Formula & Case & Method & Remark & Result \\
\hline
N-doped monoclinic ZrO2 (P21/c) with N on 3.12% of anion sites and charge-compensating vacancies on 1.56% of O sites & Zr32O61N2 supercell, cell shape and volume relaxed to zero stress & LDA & - & mean static permittivity (at fixed strain) 19.5; lowest principal static permittivity (at fixed strain) 16.4; middle principal static permittivity (at fixed strain) 20.4; highest principal static permittivity (at fixed strain) 21.6 \\
amorphous In-Ga-Zn-O (In:Ga:Zn = 5:1:3) & 10 O atoms (those within 4 Å of the defect) at an O vacancy (charge +2; the missing O was bonded to 4 In; nearest metals In at 2.2 Å, In at 2.4 Å, In at 2.4 Å, In at 2.4 Å and Zn at 3.6 Å) & r²SCAN & not checked against measurements; a learned potential made the glass; without the cell's charged background, about 0.2 eV higher per unit of positive charge & mean initial-state O 1s binding-energy shift (relative to the same atoms without the defect) 0.36 eV \\
reaction NiOI(g) + e⁻ → NiI⁺(g) + O(g) + 2e⁻ & - & ωB97M-V//ωB97X-D3(BJ) & not checked against measurements; unsure, as CCSD(T) disagrees; a ground state's spin is unsure & thermochemical threshold energy at 0 K 11.55 eV \\
amorphous In-Ga-Zn oxide (In:Ga:Zn = 2:1:1) & Ga atom (bonded to 4 O; 2.96 Å from the defect) at interstitial H (charge -1; as a hydroxyl; nearest metals In at 2.5 Å, In at 2.7 Å, Zn at 2.7 Å, In at 2.8 Å and Ga at 3.0 Å) & r²SCAN & not checked against measurements; a learned potential made the glass; metals trap two of the electrons, and in HSE06 such forms are almost never as stable as charge +1; includes a lasting rearrangement of the glass; without the cell's charged background, about 0.2 eV higher per unit of positive charge; with the core hole its sign may differ & initial-state Ga 1s binding-energy shift (relative to its element's mean in the defect-free film) 0.22 eV; initial-state Ga 1s binding-energy shift (relative to the same atom without the defect) 0.20 eV \\
the gas-phase reaction Sc(NMe2)3 → Sc(NMe2)2 + NMe2 & - & r2SCAN-D4//PBE0-D3(BJ) & not checked against measurements & bond dissociation enthalpy at 298 K 339.1 kJ/mol \\
substitutional Ni at the Ru site of the Σ5 (310)[001] symmetric tilt grain boundary in CsCl-type RuAl & solute concentration at the boundary of 1 atom/0.84 nm² & r²SCAN & not checked against measurements & segregation energy from a substitutional site in bulk RuAl (negative if bound) (most stable site) 0.22 eV \\
a-InGaO (In:Ga = 3:1) & In atom (bonded to 6 O; 3.90 Å from the defect) at interstitial H (charge -1; as H on metal; nearest metals Ga at 1.5 Å, Ga at 3.0 Å, In at 3.0 Å, Ga at 3.1 Å and Ga at 3.2 Å) & HSE06 on r2SCAN geometries & such values missed their lab check, which had only other elements; a learned potential made the glass; usually not the lowest form at this charge & quadrupole coupling C_Q of ¹¹⁵In 131 MHz \\
amorphous In-Ga-Zn-O (In:Ga:Zn = 4:1:1) & O atom (bonded to 2 In and 1 Ga; to 3 In and 1 Ga without the defect; 3.19 Å from the defect) at interstitial H (charge -1; as H on metal; nearest metals In at 1.8 Å, In at 2.5 Å, In at 2.9 Å, Zn at 3.3 Å and Zn at 3.5 Å) & r²SCAN & such values missed their lab check; a learned potential made the glass; usually not the lowest form at this charge; includes a lasting rearrangement of the glass & quadrupole coupling C_Q of ¹⁷O 3.69 MHz; field-gradient asymmetry η 0.32 \\
substrate-free ZrO2 film 7 cation layers thick, cut parallel to the (100) plane of the monoclinic P21/c crystal & nothing adsorbed on either face & r2SCAN+rVV10 & not checked against measurements & mean bond length in cation layer 1 (counted from the face with the higher vacuum level) 2.086 Å; mean bond length in cation layer 2 (counted from the face with the higher vacuum level) 2.140 Å; mean bond length in cation layer 3 (counted from the face with the higher vacuum level) 2.144 Å; mean bond length in cation layer 4 (counted from the face with the higher vacuum level) 2.144 Å; mean bond length in cation layer 5 (counted from the face with the higher vacuum level) 2.142 Å; mean bond length in cation layer 6 (counted from the face with the higher vacuum level) 2.158 Å \\
a proton bound to O at the 180° domain wall on (11-20) in R3c LiTaO3 & the Y wall, charge +1, defect at (0.25, 0.625, 0.875) of the non-polar parent's rhombohedral cell, one defect per 81 Å² of wall & HSE06 on r2SCAN+rVV10 geometries & not checked against measurements; uncorrected for its images' field, which can attract the wall & barrier for the wall to step through the defect (easier direction) 0.036 eV; barrier for the wall to step through the defect (harder direction) 0.044 eV; highest overall climb for the wall to pass the defect (easier direction) 0.613 eV; highest overall climb for the wall to pass the defect (harder direction) 0.634 eV \\
single Ir atom on freestanding 1T-SnS2 monolayer with two S vacancies at nearest sites on opposite faces & - & r2SCAN+rVV10 & this method missed its lab check & binding energy (at its deepest site, against the free atom, positive if bound) 7.25 eV; energy relative to the free atom (at the transition state for passing through) -4.95 eV; energy relative to bulk Ir (at its deepest site) 0.33 eV; energy relative to bulk Ir (at the transition state for passing through) 2.64 eV; energy relative to an adatom on the pristine sheet (at its deepest site) -1.58 eV; energy relative to an adatom on the pristine sheet (at the transition state for passing through) 0.72 eV \\
reaction of Al(N(CH3)2)2* with TiCl4* to form Al(N(CH3)2)2Cl* and TiCl3* on Al-terminated Al3Ti(110) & - & harmonic transition-state theory on r2SCAN+rVV10//rev-vdW-DF2 & the same calculation in rev-vdW-DF2 missed its lab check on barriers & log10 of the forward rate constant in s⁻¹ (200 °C, per site at unit coverages) 4.3; log10 of the forward rate constant in s⁻¹ (300 °C, per site at unit coverages) 5.8; log10 of the forward rate constant in s⁻¹ (400 °C, per site at unit coverages) 6.8 \\
wurtzite AlN with La on 16.7% of the cation sites & (0001) film at -2% biaxial strain, one quasi-random Al40La8N48 cell, single domain & r2SCAN+rVV10 & this method missed its lab check & piezoelectric constant d33,f of a clamped film (along its normal) 2.61 pm/V \\
Bi-substituted Si3Ge (P-4m2, 4.17% of the Si sublattice, dopant concentration 1.5×10²¹ cm⁻³) & ordered alloy, periodic array of neutral dopants, site beside 2 Si and 2 Ge, at the undoped r2SCAN lattice, site symmetry mm2, no spin-orbit coupling & LAK on r2SCAN geometries & not checked against measurements; another form is close in energy, and other methods may prefer it & energy of the conduction valley at 0.33 of the way from Γ to Z relative to the band edge (undoped host) 0.156 eV; change on doping in the energy of the conduction valley at 0.33 of the way from Γ to Z relative to the band edge -0.095 eV \\
one Mg atom on free-standing monolayer 1H-MoTe2 with one Te vacancy in the upper face & - & rev-vdW-DF2 on r2SCAN+rVV10 geometries & not checked against measurements; assumes that the spin changes freely & barrier to pass through the sheet from where it lands (from above) 2.97 eV; barrier to pass through the sheet from where it lands (from below) 1.36 eV \\
amorphous In2O3 & In atom (bonded to 5 O; 3.64 Å from the defect) at an O vacancy (charge +2; the missing O was bonded to 3 In; nearest metals In at 2.5 Å, In at 2.7 Å, In at 2.8 Å, In at 2.9 Å and In at 3.6 Å) & r²SCAN & not checked against measurements; a learned potential made the glass; without the cell's charged background, about 0.2 eV higher per unit of positive charge; with the core hole its sign may differ & initial-state In 1s binding-energy shift (relative to its element's mean in the defect-free film) 0.33 eV; initial-state In 1s binding-energy shift (relative to the same atom without the defect) 0.02 eV \\